Calculated properties

- amorphous oxide of In and Zn in the atomic ratio 1:2, O atom (bonded to 1 In and 3 Zn; 2.67 Å from the defect) at an O vacancy holding two H (charge +2; as one H on metal and a hydroxyl; the missing O was bonded to 1 In and 3 Zn; nearest metals Zn at 1.9 Å, Zn at 2.0 Å, In at 2.2 Å, Zn at 2.2 Å and Zn at 2.8 Å): HSE06 on r²SCAN geometries (remark: such values missed their lab check; a learned potential made the glass) C_Q(¹⁷O) 2.40 MHz
- amorphous In-Ga-Zn oxide (In:Ga:Zn = 1:3:2), O atom (bonded to 1 In, 1 Ga and 2 Zn; 3.85 Å from the defect) at interstitial H (charge -1; as a hydroxyl; nearest metals Ga at 2.3 Å, Zn at 2.5 Å, Zn at 3.0 Å, In at 3.2 Å and Zn at 3.4 Å): HSE06 on r²SCAN geometries (remark: such values missed their lab check; a learned potential made the glass; metals trap two of the electrons, and in HSE06 such forms are almost never as stable as charge +1) C_Q(¹⁷O) 3.99 MHz
- a-InGaZnO (In:Ga:Zn = 1:3:6), O atom (bonded to 1 In, 1 Ga and 1 Zn; 2.76 Å from the defect) at an O vacancy holding one H (charge +1; as H on metal; the missing O was bonded to 1 In, 1 Ga and 2 Zn; nearest metals Zn at 1.9 Å, Zn at 2.0 Å, Ga at 2.4 Å, In at 2.4 Å and Zn at 2.9 Å): r²SCAN (remark: such values missed their lab check; a learned potential made the glass) C_Q(¹⁷O) 5.61 MHz, electric field gradient asymmetry parameter 0.28
- amorphous oxide of In and Ga in the atomic ratio 1:2, O atom (bonded to 1 In and 3 Ga; 2.62 Å from the defect) at interstitial H (charge +1; as a hydroxyl; nearest metals Ga at 2.3 Å, In at 2.4 Å, In at 2.6 Å, Ga at 2.7 Å and In at 2.9 Å): HSE06 on r²SCAN geometries (remark: such values missed their lab check; a learned potential made the glass) C_Q(¹⁷O) 2.08 MHz
- a-InGaZnO (In:Ga:Zn = 1:1:4), O atom (bonded to 1 In, 1 Ga and 2 Zn; 3.63 Å from the defect) at interstitial H (charge -1; as a hydroxyl; nearest metals Ga at 2.4 Å, Ga at 2.6 Å, Ga at 2.6 Å, Zn at 2.7 Å and Zn at 2.8 Å): LAK on r²SCAN geometries (remark: such values missed their lab check; a learned potential made the glass; it may ionize in a larger cell; metals trap two of the electrons, and in HSE06 such forms are almost never as stable as charge +1; includes a lasting rearrangement of the glass) C_Q(¹⁷O) -2.20 MHz
- amorphous oxide of In and Zn in the atomic ratio 1:1, O atom (bonded to 4 In; 3.90 Å from the defect) at an O vacancy holding two H (charge +2; as one H on metal and a hydroxyl; the missing O was bonded to 3 In and 1 Zn; nearest metals Zn at 1.8 Å, In at 2.2 Å, In at 2.3 Å, In at 2.8 Å and In at 3.0 Å): LAK on r²SCAN geometries (remark: such values missed their lab check; a learned potential made the glass; the sign means little, as η is near 1) C_Q(¹⁷O) 1.57 MHz
- amorphous oxide of Ga and Zn in the atomic ratio 2:1, O atom (bonded to 1 Ga and 2 Zn; 2.80 Å from the defect) at an O vacancy (charge 0; the missing O was bonded to 2 Ga and 1 Zn; nearest metals Ga at 1.5 Å, Ga at 1.6 Å, Zn at 3.3 Å, Ga at 3.3 Å and Ga at 3.5 Å): LAK on r²SCAN geometries (remark: such values missed their lab check; a learned potential made the glass) C_Q(¹⁷O) 4.44 MHz
- amorphous oxide of Ga and Zn in the atomic ratio 5:1, O atom (bonded to 3 Ga; 2.12 Å from the defect) at an O vacancy (charge +2; the missing O was bonded to 2 Ga and 2 Zn; nearest metals Ga at 2.2 Å, Ga at 2.4 Å, Zn at 2.5 Å, Zn at 2.8 Å and Ga at 3.4 Å): LAK on r²SCAN geometries (remark: such values missed their lab check; a learned potential made the glass) C_Q(¹⁷O) 5.64 MHz
- a-InGaZnO (In:Ga:Zn = 2:3:1), O atom (bonded to 1 In and 2 Ga; 2.98 Å from the defect) at an O vacancy (charge 0; the missing O was bonded to 2 In and 2 Ga; nearest metals In at 1.9 Å, Ga at 1.9 Å, Ga at 2.4 Å, In at 2.4 Å and In at 3.6 Å): LAK on r²SCAN geometries (remark: such values missed their lab check; a learned potential made the glass) C_Q(¹⁷O) 5.18 MHz
- amorphous oxide of In and Ga in the atomic ratio 2:1, O atom (bonded to 4 In; 3.88 Å from the defect) at an O vacancy (charge 0; the missing O was bonded to 2 In and 1 Ga; nearest metals In at 1.6 Å, Ga at 1.7 Å, In at 2.6 Å, In at 3.3 Å and In at 3.6 Å): r²SCAN (remark: such values missed their lab check; a learned potential made the glass) C_Q(¹⁷O) 3.53 MHz, electric field gradient asymmetry parameter 0.59
- amorphous In-Ga-Zn oxide (In:Ga:Zn = 2:1:3), O atom (bonded to 2 In and 2 Zn; 2.61 Å from the defect) at an O vacancy holding one H (charge +1; as H on metal; the missing O was bonded to 4 In; nearest metals In at 2.1 Å, In at 2.2 Å, In at 2.4 Å, In at 2.7 Å and Zn at 3.0 Å): LAK on r²SCAN geometries (remark: such values missed their lab check; a learned potential made the glass) C_Q(¹⁷O) 2.38 MHz
- amorphous In-Ga oxide (In:Ga = 1:1), O atom (bonded to 3 In and 1 Ga; 2.77 Å from the defect) at interstitial H (charge -1; as a hydroxyl; nearest metals Ga at 2.4 Å, In at 2.7 Å, In at 2.8 Å, Ga at 3.0 Å and Ga at 3.1 Å): r²SCAN (remark: such values missed their lab check; a learned potential made the glass; it may ionize in a larger cell; metals trap two of the electrons, and in HSE06 such forms are almost never as stable as charge +1) C_Q(¹⁷O) -1.58 MHz, electric field gradient asymmetry parameter 0.47
- a-InGaZnO (In:Ga:Zn = 3:2:1), O atom (bonded to 2 In, 1 Ga and 1 Zn at 1.86 to 2.40 Å), undefected host, quenched structure no. 4: r²SCAN (remark: such values missed their lab check; a learned potential made the glass) C_Q(¹⁷O) 3.68 MHz, electric field gradient asymmetry parameter 0.43
- a-InGaZnO (In:Ga:Zn = 3:1:1), O atom (bonded to 3 In; 3.46 Å from the defect) at an O vacancy (charge +2; the missing O was bonded to 3 In and 1 Zn; nearest metals In at 2.5 Å, In at 2.6 Å, Zn at 2.7 Å, In at 2.9 Å and In at 3.4 Å): r²SCAN (remark: such values missed their lab check; a learned potential made the glass) C_Q(¹⁷O) 6.26 MHz, electric field gradient asymmetry parameter 0.26
- amorphous oxide of In and Ga in the atomic ratio 1:5, O atom (bonded to 2 Ga at 1.77 to 1.79 Å), undefected host, quenched structure no. 6: HSE06 on r²SCAN geometries (remark: such values missed their lab check; a learned potential made the glass) C_Q(¹⁷O) -4.71 MHz
- amorphous In-Zn oxide (In:Zn = 5:1), O atom (bonded to 3 In; to 4 In without the defect; 2.79 Å from the defect) at an O vacancy holding one H (charge +1; as H on metal; the missing O was bonded to 4 In; nearest metals In at 2.0 Å, In at 2.3 Å, In at 2.5 Å, In at 2.9 Å and Zn at 3.4 Å): LAK on r²SCAN geometries (remark: such values missed their lab check; a learned potential made the glass; the sign means little, as η is near 1) C_Q(¹⁷O) 3.83 MHz